DFT results

[r2SCAN meta-GGA] BiCSc₃ (Cmmm, no. 65): mean Bader charge (Sc) = 1.41 e, mean Bader charge (C) = -2.41 e, mean Bader charge (Bi) = -1.81 e
[r²SCAN+U+rVV10] Br₄CoKNa (P2₁/m, no. 11): mean Bader charge (K) = 0.86 e, mean Bader charge (Na) = 0.89 e, mean Bader charge (Co) = 1.06 e, mean Bader charge (Br) = -0.70 e
[r2SCAN meta-GGA] AlHf₅Ru₄ (P4/mmm, no. 123): mean Bader charge (Hf) = 1.43 e, mean Bader charge (Ru) = -1.60 e, mean Bader charge (Al) = -0.73 e
[r2SCAN meta-GGA] Al₃Cu₂Hf₂IrZr (Amm2, no. 38): mean Bader charge (Hf) = 1.54 e, mean Bader charge (Zr) = 1.53 e, mean Bader charge (Ir) = -4.20 e, mean Bader charge (Cu) = -2.33 e, mean Bader charge (Al) = 1.42 e
[r2SCAN meta-GGA] BIn₂NZr₄ (P-3m1, no. 164): mean Bader charge (Zr) = 1.50 e, mean Bader charge (In) = -0.94 e, mean Bader charge (B) = -2.12 e, mean Bader charge (N) = -2.01 e
[r2SCAN meta-GGA] Cu₅FeGa₂ (P4/mmm, no. 123): mean Bader charge (Fe) = 0.28 e, mean Bader charge (Cu) = -0.12 e, mean Bader charge (Ga) = 0.17 e
[r2SCAN meta-GGA] Ca4Al5Si6 (Cmc21): mean Bader charge (Ca) = 1.36 e, mean Bader charge (Al) = 1.58 e, mean Bader charge (Si) = -2.22 e
[r2SCAN meta-GGA] C₄FeK₂O₄ (Fddd, no. 70): mean Bader charge (K) = 0.88 e, mean Bader charge (Fe) = 0.65 e, mean Bader charge (C) = 0.69 e, mean Bader charge (O) = -1.30 e
[r2SCAN meta-GGA] MoW₂ (Fmmm, no. 69): mean Bader charge (W) = -0.06 e, mean Bader charge (Mo) = 0.11 e
[r2SCAN meta-GGA] AsLaNiRhSb (P4/nmm, no. 129): mean Bader charge (La) = 1.57 e, mean Bader charge (Ni) = -0.20 e, mean Bader charge (Rh) = -0.65 e, mean Bader charge (Sb) = -0.15 e, mean Bader charge (As) = -0.58 e
[r2SCAN meta-GGA] Ga₃La₂Pt₄Sc (P-4m2, no. 115): mean Bader charge (La) = 1.62 e, mean Bader charge (Sc) = 1.55 e, mean Bader charge (Pt) = -1.39 e, mean Bader charge (Ga) = 0.26 e
[r2SCAN meta-GGA] Li4RaB2N4 (C2/c): mean Bader charge (Li) = 0.88 e, mean Bader charge (Ra) = 1.51 e, mean Bader charge (B) = 2.09 e, mean Bader charge (N) = -2.30 e
[r2SCAN meta-GGA] CsK₂NbO₄ (I-42m, no. 121): mean Bader charge (Cs) = 0.86 e, mean Bader charge (K) = 0.85 e, mean Bader charge (Nb) = 2.61 e, mean Bader charge (O) = -1.29 e
[r2SCAN meta-GGA] NPtTa₂V (P4/mmm, no. 123): mean Bader charge (Ta) = 1.43 e, mean Bader charge (V) = 1.09 e, mean Bader charge (Pt) = -2.00 e, mean Bader charge (N) = -1.95 e
[r2SCAN meta-GGA] BaInNi₂ (Pmma, no. 51): mean Bader charge (Ba) = 1.11 e, mean Bader charge (Ni) = -0.36 e, mean Bader charge (In) = -0.38 e
[r²SCAN+rVV10] C₁₂H₁₂ClNO₃ (P-1, no. 2): mean Bader charge (C) = 0.33 e, mean Bader charge (H) = 0.10 e, mean Bader charge (O) = -1.20 e, mean Bader charge (N) = -1.32 e, mean Bader charge (Cl) = -0.24 e
[r²SCAN+rVV10] C10H14Cu2I2N4Se2 (P21/c): mean Bader charge (Cu) = 0.39 e, mean Bader charge (C) = 0.46 e, mean Bader charge (N) = -1.33 e, mean Bader charge (H) = 0.09 e, mean Bader charge (Se) = -0.14 e, mean Bader charge (I) = -0.54 e
[r²SCAN+rVV10] AsCsSe₂ (P2₁/c, no. 14): mean Bader charge (Cs) = 0.80 e, mean Bader charge (As) = 0.46 e, mean Bader charge (Se) = -0.63 e
[r²SCAN+U] AgF₉K₃Ni₂ (C2/m, no. 12): mean Bader charge (K) = 0.90 e, mean Bader charge (Ag) = 1.22 e, mean Bader charge (Ni) = 1.50 e, mean Bader charge (F) = -0.77 e
[r²SCAN+U] LiMn₂(PO₄)₂·2H₂O (P1, no. 1): mean Bader charge (Li) = 0.90 e, mean Bader charge (Mn) = 1.77 e, mean Bader charge (H) = 0.65 e, mean Bader charge (P) = 3.87 e, mean Bader charge (O) = -1.48 e
[r2SCAN meta-GGA] LaNdO₇Zr₂ (Imma, no. 74): mean Bader charge (La) = 2.17 e, mean Bader charge (Nd) = 2.24 e, mean Bader charge (Zr) = 2.69 e, mean Bader charge (O) = -1.40 e
[r²SCAN+U] CuIn2PuO8 (P-1): mean Bader charge (Cu) = 1.33 e, mean Bader charge (In) = 2.02 e, mean Bader charge (Pu) = 2.81 e, mean Bader charge (O) = -1.02 e
[r2SCAN meta-GGA] ClO₃SeTb (Pnma, no. 62): mean Bader charge (Tb) = 2.27 e, mean Bader charge (Se) = 2.14 e, mean Bader charge (Cl) = -0.77 e, mean Bader charge (O) = -1.21 e
[r2SCAN meta-GGA] B₂Mg₃O₈Pt (C2/m, no. 12): mean Bader charge (Mg) = 1.77 e, mean Bader charge (Pt) = 1.58 e, mean Bader charge (B) = 2.41 e, mean Bader charge (O) = -1.46 e